First-principles data

| compound | symmetry | system | theory | remark | result |
|---|---|---|---|---|---|
| Ti2CoAl | R3m | (11-20) surface, 4.3 Å film | DFT (PBEsol) | - | work function 3.74 eV |
| La5Ag4Cu | P4/mmm | (110) surface, 7.8 Å film | DFT (r2SCAN) | - | mean density of states in a window of roughly ±0.2 eV centred on E_F 1.018 states/eV per atom |
| RbZnInAs2 | C2/m | (100)-oriented surface, film thickness 20.2 Å | optB88-vdW | doubtful: it includes the strain energy of another functional's geometry | γ_surf 0.48 J/m^2 |
| MgAgZn | P-6m2 | - | r2SCAN+D4 | - | mean density of states in a window of roughly ±0.4 eV centred on E_F 0.254 states/eV per atom |
| RuO2 | P42/mnm | P substituting for Ru, 1 in 8 | hybrid DFT (HSE06) | - | mean density of states in a window of roughly ±0.4 eV centred on E_F 0.271 states/eV per atom |
| LiSnS2 | R-3m | - | hybrid DFT (HSE06) | - | mean density of states in a window of roughly ±0.4 eV centred on E_F 0.309 states/eV per atom |
| Ta2NbWC2 | P3m1 | neutral antisite niobium on the tungsten sublattice, vs. pure elements, 24 atoms/cell | rMS-RPBEl | doubtful: it includes the strain energy of another functional's geometry | formation enthalpy -0.87 eV |
| Rh2NiIn3 | P-3m1 | (10-10) surface, 3.9 Å film | DFT (r2SCAN) | doubtful | mean density of states in a window of roughly ±0.2 eV centred on E_F 0.408 states/eV per atom |
| TiPt4S10 | P-3m1 | neutral Pt vacancy (site 1 of 2), 45-atom cell, from the pure elements | r2SCAN+D3(BJ)-ATM | - | formation enthalpy 5.33 eV |
| Ti2TaSi6 | C222 | hafnium substituting for tantalum, substitution level 1/4 | DFT (r2SCAN) | - | cell length a 4.757 Å; length of lattice vector b 8.202 Å; lattice constant c 6.579 Å; average distance from the impurity site to the 10 nearest atoms 2.719 Å; ΔV_atom/V_atom 1.007 % |
| Mg3AgCu2 | P4/mmm | neutral copper vacancy defect, vs. pure elements, 24 atoms/cell | DFT (r2SCAN) | - | formation enthalpy 0.54 eV |
| Cs3CoH6 | Fm-3m | - | DFT (r2SCAN) | - | electron effective mass m* 0.58 m0 |
| PdAg4Zn5 | P4/mmm | (101)-oriented surface, film thickness 9.1 Å | DFT (r2SCAN) | - | work function 4.09 eV |
| Ta3WS7Se | Cm | neutral sulfur self-interstitial, vs. pure elements, 36 atoms/cell | PET-OMat-S (machine-learned potential) | doubtful: it includes the strain energy of another functional's geometry | formation enthalpy 2.06 eV |
| Fe2AsPSe2 | P2_1 | - | DFT (PBEsol) | - | orientationally averaged effective hole mass (harmonic average) 1.244 m0; formation energy referenced to the P21/c phases of FePSe and FeAsSe 12.03 meV per atom |
| TiRhAs | P31m | neutral rhodium vacancy defect, periodic cell with 27 atoms | r2SCAN+SOC | - | mean density of states in a window of roughly ±0.4 eV centred on E_F 0.721 states/eV per atom |
| hexagonal Laves phase Be2W | - | neutral antisite tungsten on the beryllium sublattice (site 2 of 2), Be-rich limit, 36-atom supercell | PET-OMAD-S (machine-learned potential) | - | formation enthalpy 4.06 eV |
| UPdGa | P-62m | (10-10)-oriented surface, film thickness 11.7 Å | DFT (PBEsol) | - | average distance from each atom to its closest neighbor 2.665 Å; extent of the slab's atomic coordinates along the surface normal 10.20 Å; shortest interatomic contact 2.573 Å |
| ScPdGa | P-6m2 | (11-20)-oriented surface, film thickness 13.1 Å | hybrid DFT (HSE06) | - | mean density of states in a window of roughly ±0.2 eV centred on E_F 0.455 states/eV per atom |
| ScGaO3 | C2/c | - | hybrid DFT (HSE06) | - | cell length a 9.751 Å; length of lattice vector b 9.097 Å; lattice constant c 5.386 Å; ρ_calc 4.595 g/cm^3; average distance from each atom to its closest neighbor 1.884 Å; conventional unit-cell parameter β 100.1 ° |
| CuHgInTe3 | Cm | - | hybrid DFT (HSE06) | - | calculated direct band gap 0.525 eV |
| CsLaSTe | R3m | (11-20) surface, 6.7 Å film | HISS | - | calculated direct band gap 2.470 eV |
| Sc3NO3 | P2_1/m | chlorine substituting for oxygen (site 3 of 3), substitution level 1/12 | DFT (LDA) | - | calculated maximum bandgap in the neighbourhood of the Fermi energy 1.087 eV; calculated gap between the highest occupied and lowest unoccupied levels 0.000 eV |
| FrK2H3 | P-3m1 | (11-20)-oriented surface, film thickness 6.2 Å | DFT (r2SCAN) | - | conduction band minimum below the vacuum level 0.82 eV |